Calculated properties

* trinickel aluminide (Ni3Al) (space group Pm-3m), atomic site-swapping disorder, long-range order parameter S = 0.74 (S = 1 fully ordered, S = 0 fully random), ferromagnetic starting moments: r2SCAN on PBEsol geometries (remark: any ferromagnetism of this host is weak, and may not be real; this functional tends to overestimate metals' moments) mean size of an atom's magnetic moment 0.23 μB, largest size of an atom's magnetic moment 0.86 μB
* ScAl (space group Pm-3m), random substitution of aluminum by scandium, defect concentration 12% on the Al sublattice, 6.1 per 100 sites overall, FM starting configuration: LDA on PBEsol geometries (remark: relaxed without spin) mean size of an atom's magnetic moment 0.00 μB, largest size of an atom's magnetic moment 0.00 μB
* Cr3Si (space group Pm-3n), randomly placed Si atoms on Cr sites, 6.2 per 100 lattice sites, or 8% of the Cr sites, begun with parallel moments: LDA on PBEsol geometries mean size of an atom's magnetic moment 0.00 μB, largest size of an atom's magnetic moment 0.00 μB
* Co2Si (space group Pnma), randomly placed Co vacancies, 6.2 per 100 lattice sites, or 9% of the Co sites, begun with parallel moments: LDA on PBEsol geometries (remark: any ferromagnetism of this host is weak, and may not be real) mean size of an atom's magnetic moment 0.02 μB, largest size of an atom's magnetic moment 0.25 μB